Within B3LYP-D4/C-PCM, the aqueous cleavage of the Si-H bond of SiH2(SiH3)-H (a cluster model of silicon) by HF with H3O⁺ (3 further explicit waters, etchant at 1 mol/L, its parts already together, direct path with no adduct) (remark: this method missed its lab check) is found to have a G(top) − G(bottom) at 25 °C for the two points that set the ωB97M-V barrier of 112.4 kJ mol⁻¹.
the W–O bond-breaking reaction of WO2(OH)-OWO2OH (WO3 cluster model) in water with NH2OH as the O-nucleophile (pathway with the entering group first bound to the metal, at 1 M etchant with 3 more explicit waters) was studied in B3LYP-D4/C-PCM (remark: this method missed its lab check; the metal has fewer neighbors than in many solids, so may react far more easily than its film; the metal may hold too few waters; ωB97M-V's barriers on metals are below measured ones; forms with a further bridge, which can be much lower, were left out), where its G(top) − G(bottom) at 25 °C for the two points that set the ωB97M-V barrier equals 41.8 kJ mol⁻¹.